Computed values

Within DFT-r2SCAN, AgF6Re [R-3, #148] is found to have a VB effective density of states at 300 K of 1e+20 per cm³, an energy offset ΔE to the next same-spin valence band of 0.14 eV and an E_VBM − E_VBM(opposite spin) of 0.96 eV.
Within r2SCAN+U, NaCo2TeO6 [R3] is found to have a VB effective density of states at 300 K of 9.2e+20 per cm³, an energy offset ΔE to the next same-spin valence band of 0.08 eV and an E_VBM − E_VBM(opposite spin) of 0.03 eV.